First-principles data

compound & case & functional & remark & indium-115 quadrupolar coupling C_Q [MHz] & electric field gradient asymmetry parameter \\
\hline
InGaZnO4 (amorphous, low density, 5.53 g/cm³) & In atom (bonded to 5 O at 2.06 to 2.25 Å), pristine, quenched model 1 & DFT (r2SCAN) & such values missed their lab check, which had only other elements; a learned potential made the glass & 275 & 0.12 \\